| crystal | system | theory | remark | activation energy from the adsorbed state [eV] | E$_{TS}$ relative to separated reactants [eV] | E$_{a}$,rev (from adsorbed products) [eV] | E$_{a}$,overall incl. desorption (largest energy increase from any state to a later one) [eV] |
|---|---|---|---|---|---|---|---|
| H-terminated Ge(100)-(2×1) with one H per dimer atom | reaction Ge-H* + BCl3 → Ge-BCl2* + HCl (ligand exchange on a hydrogen-ended surface), A = 1.28 nm² per surface cell | r2SCAN+rVV10 | not checked against measurements | 1.35 | 1.05 | 0.75 | 1.35 |